| compound | space group | system | functional | remark | result | measured |
|---|---|---|---|---|---|---|
| Ga2AlAs2Sb | I-4m2, No. 119 | -0.5% isotropic strain within the (001) plane | PBE | without LO-TO splitting | highest Γ-point phonon frequency 348 cm-1 | - |
| FeIr2Ni | P-6m2, No. 187 | - | SevenNet-l3i5 (machine-learned potential) | - | Hill shear modulus 94.91 GPa; E_Hill 259.6 GPa; single-crystal elastic constant C11 473.0 GPa; single-crystal elastic constant C12 284.3 GPa; single-crystal elastic constant C13 216.0 GPa; single-crystal elastic constant C33 557.1 GPa | - |
| BPS4 | I222, No. 23 | +3.6% isotropic strain within the (001) plane | PBEsol+D3(BJ) | - | strain energy Es 13.63 meV per atom; half-trace of the in-plane stress tensor (compression negative) 3.355 GPa | - |
| MgZn3S2Se2 | P3m1, No. 156 | uniaxial strain ∥ [0001]: -2.25% | PBE | - | strain energy Es 3.353 meV per atom; σ (uniaxial, tension positive) -2.095 GPa | - |
| Ga2B3N4P | Imm2 | - | PET-OMat-S+D3(BJ) (machine-learned potential) | - | volume per atom 9.0 Å3/atom | - |
| CrNiTe2 | R3m | - | PBE | - | enthalpy of formation 0.05 eV/atom | - |
| WSSe | - | free-standing 2D crystal, biaxial strain ε∥ = +2% | RPBE | doubtful | IP 5.66 eV | - |
| rhombohedral perovskite CsGeBr3 | - | - | PET-MAD-S 1.6+D3(BJ) (machine-learned potential) | - | volume per atom 35.2 Å3/atom | - |
| ZrHfGe2Si2 | C2, No. 5 | uniaxial strain ∥ [001]: -2.25% | PET-MAD-S 1.6 (machine-learned potential) | - | strain energy Es 6.174 meV per atom; σ (uniaxial, tension positive) -5.245 GPa | - |
| CdLaYO4 | I4mm, No. 107 | - | PBE | - | volume per atom 15.5 Å3/atom | - |
| Ba2SnTiO6 | P4mm, No. 99 | - | rigid-ion Morse (force field) | doubtful | energy relative to the Pmm2 phase -3.96 meV per atom | - |
| CdCoTe2 | R3m, No. 160 | - | PBEsol | not the ground state | density of states N(E) averaged over approximately EF ± 0.2 eV 0.761 states/eV per atom; Fermi velocity averaged over the Fermi surface 3.152 10⁵ m/s; spin polarisation of the electronic states near the Fermi level -22.33 %; largest local magnetic moment (spin contribution) 1.371 μ_B | - |
| Ru4HfTaSi4 | P4/mmm, No. 123 | - | PET-OMat-S (machine-learned potential) | - | Hill shear modulus 64.95 GPa; E_Hill 176.3 GPa; single-crystal elastic constant C11 290.9 GPa; single-crystal elastic constant C12 157.7 GPa; single-crystal elastic constant C13 159.2 GPa; single-crystal elastic constant C33 318.1 GPa | - |
| trirutile-type Li2TiF6 | - | -1.5% isotropic strain within the (001) plane | PBEsol | - | cell parameter a 4.572 Å; c lattice constant 8.995 Å; mass per unit volume 3.104 g/cm^3; nearest-neighbor distance averaged over all atoms 1.893 Å; shortest Ti nearest-neighbour distance 1.870 Å; longest Ti–X distance (X = first-shell neighbor) 1.872 Å | unstrained Li2TiF6 (trirutile, P42/mnm): a = 4.63 Å |
| Ta4RuS8 | P-3m1, No. 164 | -1.5% isotropic strain within the (0001) plane | revPBE | - | density of states N(E) averaged over approximately EF ± 0.4 eV 0.516 states/eV per atom | - |
| Sc2GaY2N5 | I4/mmm, No. 139 | uniaxial [100] strain of +1%, laterally clamped | PET-MAD-S 1.6 (machine-learned potential) | - | strain energy Es 1.234 meV per atom; σ (uniaxial, tension positive) 3.107 GPa | - |